Computed values

Task: estimate the r2SCAN-D4//ωB97X-D3(BJ) result for gaseous Rh(acac)(C2H4) (name: (acetylacetonato)(ethylene)rhodium) (remark: not checked against measurements).
Answer: vertical ionization energy 6.99 eV, IE_ad 6.90 eV, vertical EA 0.66 eV, adiabatic EA 1.00 eV and E(neutral) − E(anion) at the anion's equilibrium geometry 1.79 eV

Q: What does ωB97X-D3(BJ) give for gaseous Ta(NtBu)(OH)3 (name: (tert-butylimido)trihydroxotantalum)?
A: The zero-point vibrational energy (ZPVE) is 4.528 eV.

Task: estimate the PBE0-D3(BJ)//ωB97X-D3(BJ) result for H atom elimination from As2H4 upon gas-phase electron capture to leave the AsH2AsH⁻ anion (parent molecule: diarsane) (remark: not checked against measurements).
Answer: 0 K thermochemical limit for the reaction 1.48 eV

Task: estimate the PBE0-D3(BJ)//ωB97X-D3(BJ) result for the gas-phase ion-pair formation e⁻ + Fe(NO) → Fe⁺ + NO⁻ + e⁻ (remark: not checked against measurements; a ground state's spin is unsure).
Answer: 0 K thermochemical limit for the reaction 8.82 eV

Task: estimate the r2SCAN+rVV10 result for a slab model of the orthorhombic Pca21 Hf0.5Zr0.5O2 (010) surface (free-standing, 2 cation layers) (polar axis c, Hf and Zr in alternate planes, in-plane lattice relaxed, with areas as cut, bare) (remark: not checked against measurements; the film left that phase as it relaxed, and what it became depends on the search).
Answer: average bond length in cation layer 1 from the surface (averaged over both surfaces) 2.070 Å

Task: estimate the optB88-vdW//r2SCAN+rVV10 result for the reaction MoCl4* + H2 → MoHCl3* + HCl on TiN(111), with a full layer of O in the places of the next N, and H on one O in three, carrying the product of O-H* + MoCl5 → O-MoCl4* + HCl (0.93 nm² cell) (remark: not checked against measurements; the precursor's own reaction is doubtful).
Answer: reaction energy from the separated reactants to the separated products 1.16 eV

Q: What does DFT-r2SCAN give for Al_Cu-V_Cu pair in AlCu [C2/m, No. 12] (beta = 125°) (remark: not checked against measurements)?
A: The binding energy of the complex for Cu vacancy and Al on Cu's site (energy released on pairing) is 0.11 eV.

Task: estimate the DFT-PBEsol result for the band of the Si-O stretch of OH bonded to Si (mixed with the motion of the slab's own bonds; bend of OH bonded to Si; the higher in wavenumber of 2 such; one mode per cell) at the reacting site after the step O-H* + O-SiH3* → (O)2SiH2* + H2 (earlier: SiH3(NiPr2) binds at O-H and loses NiPr2 as HNiPr2) on a-SiO2 terminated by OH at an areal density of 4.1 nm⁻² (supercell cross-section 1.5 nm²) (remark: not checked against measurements; one small patch, and a learned potential made the glass; the product may have lower forms).
Answer: infrared intensity per cell for polarization perpendicular to the surface 1.2 km/mol